DFT results

We ran r2SCAN+rVV10 on RhAs (rhodium monoarsenide) [#62] and found that its net magnetic moment μ is 0.00 Bohr magnetons per atom.

We ran r2SCAN on Bi<sub>2</sub>Hf<sub>35</sub>O<sub>96</sub>Ti<sub>11</sub> [#8] and found that its density is 9.10 g cm⁻³, its energy above the lowest-energy combination of other phases is 43 meV/atom, its atomization energy per atom is 7.37 eV/atom and its Fermi-level density of states is 0.00 per eV per atom.

We ran the study of doping limits (r2SCAN, against HSE06's band edges) on Au<sub>3</sub>Hf<sub>4</sub>K<sub>5</sub>O<sub>12</sub> [#12] and found that its depth of the n-type pinning level below the bottom of the conduction band is 3.30 eV.

When Al<sub>2</sub>IrPbPd<sub>2</sub> [#123] is calculated with r2SCAN, the enthalpy of formation is -0.68 eV/atom.

We ran r2SCAN+rVV10 on the (01-18) surface of GaAlTe2 [R3m] (remark: may be polar) and found that its specific surface energy is 0.49 J m⁻².

We ran r2SCAN on the (201) surface plane of AgC<sub>32</sub>Co<sub>8</sub>Li<sub>7</sub>O<sub>32</sub> [#8] (no spin) (remark: perhaps lowered by a distortion) and found that its specific surface energy is 0.16 J m⁻².

We ran r2SCANh on perovskite lanthanum indium oxide and found that its enthalpy of formation is -2.82 eV/atom.

When MgAl4O7 [C2/c] is calculated with HSEsol, the calculated min. direct gap is 6.15 eV, the density is 3.05 g cm⁻³ and the energy above the lowest-energy combination of other phases is 81 meV/atom. When MgAl4O7 (spinel, Fd-3m) is measured, the density is 3.63 g/cm³ (synthetic, alumina-rich).

We ran r2SCAN on SrPbHfGeO6 [F-43m] and found that its vertical energy gap from the conduction band edge to the next band up is 1.87 eV, its closest approach in energy of the top valence band to the next lower band around the VBM is 0.00 eV, its minimum eigenvalue of the hole effective-mass tensor is 1.32 m₀, its effective hole mass m<sub>h</sub>* along the direction of largest mass is 1.32 m₀, its splitting between the spin-up and spin-down valence band maxima is 0.00 eV and its splitting between the top two valence bands at the VBM is 0.62 eV.

We ran PBEsol on Hf<sub>2</sub>N<sub>3</sub>Sr [#164] and found that its γ (most stable face and termination) is 1.24 J m⁻² and its work function of the most stable termination of the lowest-energy surface is 3.09 eV.

We ran r2SCAN+rVV10 on Zn3TeO6 [R-3] and found that its density is 6.29 g cm⁻³ and its atomization energy per atom is 3.95 eV/atom.

We ran r2SCAN, averaged at 300 K, over all directions on Al<sub>2</sub>BiLaO<sub>6</sub> [#36] and found that its direction-averaged hole mass is 1.62 m₀.

When the (110) surface of MnFe2B [Pnma] is calculated with RPBE (remark: on (110), next to Fe and Mn), the dissociative adsorption barrier of gas-phase N<sub>2</sub> (RPBE) is 0.31 eV, the dissociation barrier of adsorbed N<sub>2</sub> (RPBE) is 0.88 eV, the DFT-RPBE transition state energy for dissociative chemisorption of N<sub>2</sub> is 0.31 eV and the DFT-RPBE energy of side-by-side N<sub>2</sub> dissociation products is -1.69 eV.

When the (13-1) surface plane of MoO<sub>6</sub>Te [#15] is calculated with r2SCAN+U, the E<sub>ads</sub> (NH<sub>3</sub>, metal/metalloid ion site) is -1.64 eV.

When AsHf<sub>2</sub>O<sub>24</sub>Ti<sub>9</sub> [#3] is calculated with r2SCAN, the net magnetic moment μ is 0.00 Bohr magnetons per atom.

When F<sub>6</sub>Ge<sub>10</sub>Se<sub>17</sub> [#5] is calculated with HSE06, the calculated band gap is 2.12 eV.